Simulation summary

At the LDA level, scandium orthotantalate in P-4m2 shows a frequency of the lowest Γ-point optical mode (negative values denote imaginary frequencies) of -113.7 cm-1, a mean high-frequency relative permittivity of 6.177, a static refractive index n(0) averaged over directions of 2.485 and a birefringence Δn (n_e − n_o) of -0.273.